Computed values

Compound & Space group & System & Theory & Remark & Result \\
\hline
m-HfO$_{2}$ & - & Te$_\text{O}$ defect, on O bonded to 3 Hf at 2.08 Å on average, magnetization 1 μB per cell at charge +3 and 0 μB per cell at charge +2, not the lowest-energy form at charge +3 & hybrid DFT (HSE06) & it has rearranged away from the named sites; one charge is never the lowest (negative U); the host also self-traps holes; such energies were too low in their lab check & E$_{em}$ for hole capture at q = +2 (vertical, if radiative) 0.90 eV; vertical hole photoionization energy of the defect in charge state +3 2.87 eV \\
beta-N$_{4}$Si$_{3}$ & No. 176 & Ag$_\text{i}$ defect, spin magnetic moments of 1 and 0 μB in charge states 0 and -1, respectively & DFT (r2SCAN) & such energies were too low in their lab check & vertical luminescence energy for conduction-band electron capture, initial defect charge 0 0.24 eV; vertical optical ionization energy, electron to the conduction band, initial charge state -1 1.94 eV; E$_{em}$ for hole capture at q = -1 (vertical, if radiative) 3.05 eV; vertical hole photoionization energy of the defect in charge state 0 4.75 eV \\
InGaZnO4 & P2/m & vacancy of Zn next to interstitial H, with its cations ordered, net spin 1 μB at charge +2 and 0 μB at charge +1 & DD-r²SCAN & such values missed their lab check & vertical luminescence energy for conduction-band electron capture, initial defect charge +2 1.82 eV; vertical hole photoionization energy of the defect in charge state +2 2.27 eV \\
c-Si & - & Hf$_\text{i}$ defect, spin magnetic moments of 2 and 3 μB in charge states +2 and +1, respectively & DFT (r2SCAN) & the spin is unsure; such energies were too low in their lab check & vertical luminescence energy for conduction-band electron capture, initial defect charge +2 0.62 eV; vertical optical ionization energy, electron to the conduction band, initial charge state +1 0.76 eV; vertical hole photoionization energy of the defect in charge state +2 0.15 eV \\